HSE06 hybrid DFT predicts that rhombohedral aluminum carbide (#166) ((0001) plane strained biaxially by +1%) has a theoretical band gap of 2.2 eV. Experimentally, unstrained Al4C3 (R-3m) has a band gap of 2.0 eV (approximate value).
PBE0 predicts that SiSn (#187) has a theoretical band gap of 1.4 eV.
LAK gives zinc-blende gallium nitride a theoretical band gap of 2.3 eV. In experiments on it, the band gap is 3.3 eV (zincblende, 0 K).
optB86b-vdW predicts that BeCdSSe (P3m1) (-0.75% biaxial strain in the (0001) plane) has a theoretical band gap of 0.8 eV.
r2SCAN meta-GGA predicts that GaNi (#221) (fixed RuGa cell) has a theoretical band gap of 0.0 eV.
DFT (PBEsol) gives CdCa (#221) (fixed SrCd cell) a theoretical band gap of 0.0 eV.
HSE06 hybrid DFT gives AlIn$_{2}$SbAs$_{2}$ (#119) a theoretical band gap of 0.8 eV.
DFT (PBEsol) predicts that InBSbP (#156) has a theoretical band gap of 0.0 eV.